Computed values

(111)-oriented cubic Fe surface (Fm-3m), 5.9 Å thick film / optB86b-vdW+SOC (remark: doubtful: it includes the strain energy of another functional's geometry) / surface energy γ 3.10 J m-2 [measured: Fe (Im-3m): mean surface energy 1.95 J/m²]
(100)-oriented monoclinic NaAgF2 surface (C2/m), 13.6 Å thick film / PBEsol / surface energy γ 0.20 J m-2
(010)-oriented orthorhombic VPd11 surface (Cmmm), 11.6 Å thick film / r2SCAN+SOC (remark: doubtful: it includes the strain energy of another functional's geometry) / surface energy γ 1.69 J m-2
(110)-oriented orthorhombic ZrAgAl surface (Cmcm), 9.1 Å thick film / WC (remark: doubtful: it includes the strain energy of another functional's geometry) / surface energy γ 1.81 J m-2
Pb3SSeTe (C2/m), (110) surface, 12.4 Å film / r2SCAN / surface energy γ 0.25 J m-2
FeN2 (Pnnm), (010) surface, 9.1 Å film / PBEsol / surface energy γ 1.47 J m-2
(010)-oriented orthorhombic V2Ru2Ga surface (Cmcm), 10.6 Å thick film / WC (remark: doubtful: it includes the strain energy of another functional's geometry) / surface energy γ 3.33 J m-2
TaNbCN (P3m1), (11-20) surface, 4.5 Å film / PBEsol / surface energy γ 3.13 J m-2
(001)-oriented orthorhombic MgY2 surface (Cmcm), 8.1 Å thick film / r2SCAN / surface energy γ 1.04 J m-2
(110)-oriented tetragonal Pd3AuZn4 surface (P4/mmm), 6.1 Å thick film / HSE06 (remark: doubtful: it includes the strain energy of another functional's geometry) / surface energy γ 1.18 J m-2
(001)-oriented monoclinic Pd2Au surface (C2/c), 4.6 Å thick film / OFR2 (remark: doubtful: it includes the strain energy of another functional's geometry) / surface energy γ 1.34 J m-2
IrCu3Al6 (P3m1), (11-20) surface, 6.2 Å film / LDA (remark: doubtful: it includes the strain energy of another functional's geometry) / surface energy γ 1.71 J m-2